First-principles data

[rMS-RPBEl] SrCa2Al (P4mm), (110) surface, 10.9 Å film (remark: doubtful: it includes the strain energy of another functional's geometry): E_surf = 0.46 J/m²
[r2SCAN+D3(BJ)-ATM] Sr2P2O7 (C2/m), (110) surface, 11.4 Å film: E_surf = 0.58 J/m²
[PET-MAD-S 1.6 (machine-learned potential)] Br5Fr4Rb (100) surface (Immm, #71), 5.1 Å thick film: E_surf = 0.13 J/m²
[mBEEF] BaMgY2O5 (Immm), (100) surface, 5.6 Å film (remark: doubtful: it includes the strain energy of another functional's geometry): E_surf = 1.31 J/m²
[r2SCAN meta-GGA] Pd4Ti4Zn (001) surface (I4/mmm, #139), 7.6 Å thick film: E_surf = 1.91 J/m²
[WC] Bi2CaO4 (001) surface (C2/m, #12), 18.3 Å thick film (remark: doubtful: it includes the strain energy of another functional's geometry): E_surf = 0.33 J/m²
[DFT (PBEsol)] ordered Mg0.5Zn0.5O (100) surface (Pmmn, #59), 7.5 Å thick film: E_surf = 1.97 J/m²
[HISS] Ga4LaTi2 (100) surface (I4/mmm, #139), 10.3 Å thick film (remark: doubtful: it includes the strain energy of another functional's geometry): E_surf = 1.54 J/m²
[WC] Pd13Si2 (010) surface (P-1, #2), 12.0 Å thick film (remark: doubtful: it includes the strain energy of another functional's geometry): E_surf = 1.84 J/m²
[r2SCAN meta-GGA] In2Te (100) surface (Cmcm, #63), 6.5 Å thick film: E_surf = 0.27 J/m²
[HSE06 hybrid DFT] CrZn3Zr4 (110) surface (P4/mmm, #123), 6.9 Å thick film (remark: doubtful: it includes the strain energy of another functional's geometry): E_surf = 1.52 J/m²
[HSE06 hybrid DFT] Cd5OS4 (100) surface (I-4m2, #119), 4.1 Å thick film (remark: doubtful: the cells may differ in a second way, such as a distortion that only some of them made, so their differences needn't come from the stated change): E_surf = 0.33 J/m²
[r2SCAN+SOC] AgSn4 (101) surface (P4/nbm, #125), 8.8 Å thick film (remark: doubtful: it includes the strain energy of another functional's geometry): E_surf = 0.38 J/m²
[HSE12] Pt5Rh (100) surface (Cmmm, #65), 9.7 Å thick film (remark: doubtful: it includes the strain energy of another functional's geometry): E_surf = 2.11 J/m²
[DFT (PBEsol)] PdNiAuIn2 (P3m1), (11-20) surface, 4.4 Å film: E_surf = 1.00 J/m²
[PET-OMAD-S (machine-learned potential)] Ca2GaIr2 (100) surface (Immm, #71), 6.0 Å thick film: E_surf = 1.32 J/m²